Cs$_2$IF in P4/nmm was studied in r2SCAN+rVV10, where its principal EFG component V$_{zz}$ at the I site equals -1.61 ×10²¹ V/m², its I-site field-gradient asymmetry parameter equals 0.00, its magnitude of C$_Q$(I) equals 26.8 MHz, its maximum iodine nuclear quadrupole resonance (NQR) frequency equals 8.04 MHz, its principal EFG component V$_{zz}$ at the F site equals -0.33 ×10²¹ V/m² and its F-site field-gradient asymmetry parameter equals 0.00. VGdF$_6$ in Fm$\bar{3}$m was studied in r2SCAN+U, where its principal EFG component V$_{zz}$ at the Gd site equals 0.33 ×10²¹ V/m², its Gd-site field-gradient asymmetry parameter equals 0.00, its magnitude of C$_Q$(Gd) equals 10.2 MHz, its maximum gadolinium nuclear quadrupole resonance (NQR) frequency equals 5.11 MHz, its principal EFG component V$_{zz}$ at the V site equals 8.49 ×10²¹ V/m² and its V-site field-gradient asymmetry parameter equals 0.00.